Compound  System  Theory  Result
orthorhombic distrontium germanide  wavelength: 850, thickness: 1500, diameter: 30, bias: 3, gap: HSE06, bands: hse06  a photodiode's simulation (drift-diffusion, with HSE06's gap and carriers and r2SCAN+rVV10's spectrum)  photodiode f_3dB 6.46 GHz; quantum efficiency under 850 nm illumination 100 %; product of 3 dB bandwidth and QE 6.46 GHz; photodiode saturation current density 925.3 A/cm²
LuAG (lutetium aluminum garnet)  -  r²SCAN  ΔEf -3.56 eV per atom